Calculated properties

## LaMn2AsN in No. 63
r2SCAN results
net moment: 0.0 μB per atom

## Cs5RbPtTe2 in No. 38
r2SCAN+rVV10 results
net moment: 0.0 μB per atom

## KTi6Ru6Al2Bi2 in No. 115
r2SCAN results
net moment: 0.0 μB per atom

## CaPr2Y2Pt2Bi in No. 121
r2SCAN results
remark: 4f moments left out
net moment: 0.0 μB per atom

## Lu2NiSb2 in No. 122
r2SCAN+rVV10 results
net moment: 0.0 μB per atom

## V2GaN in No. 194
r2SCAN results
net moment: 0.0 μB per atom

## Hf15Ti4C16As4 in No. 164
r2SCAN+rVV10 results
net moment: 0.0 μB per atom

## InGa3(BO3)4 in P21/c
r2SCAN+rVV10 results
net moment: 0.0 μB per atom

## Th7Co4Ge2Si7 in No. 11
r2SCAN results
net moment: 0.0 μB per atom

## Li2Si4O9 in No. 37
r2SCAN+rVV10 results
net moment: 0.0 μB per atom

## Be3SiPS2Cl3 in No. 24
r2SCAN+rVV10 results
net moment: 0.0 μB per atom

## BaTi4O9 in No. 59
HSE06 results
net moment: 0.0 μB per atom

## (H3O)Ti2O3(HF)F3·2H2O in No. 4
r2SCAN+rVV10 results
net moment: 0.0 μB per atom

## ZnGe3O7 in No. 2
r2SCAN results
net moment: 0.0 μB per atom

## Co8Al in No. 139
r2SCAN results
net moment: 1.5 μB per atom

## Zr6In4C3H2 in No. 164
r2SCAN results
net moment: 0.0 μB per atom